First-principles data

amorphous oxide of In and Zn in the atomic ratio 2:1, In atom (bonded to 5 O at 2.06 to 2.15 Å), quenched sample no. 7, free of defects
functional: LAK on r2SCAN geometries
remark: such values missed their lab check, which had only other elements; a learned potential made the glass
C_Q(¹¹⁵In): 206 MHz

amorphous oxide of In and Zn in the atomic ratio 5:1, In atom (bonded to 5 O; to 4 O without the defect; 2.99 Å from the defect) at interstitial H (charge -1; as a hydroxyl; nearest metals In at 2.6 Å, In at 2.7 Å, In at 2.7 Å, In at 3.0 Å and In at 3.1 Å)
functional: LAK on r2SCAN geometries
remark: such values missed their lab check, which had only other elements; a learned potential made the glass; it may ionize in a larger cell; metals trap two of the electrons, and in HSE06 such forms are almost never as stable as charge +1; includes a lasting rearrangement of the glass
C_Q(¹¹⁵In): -313 MHz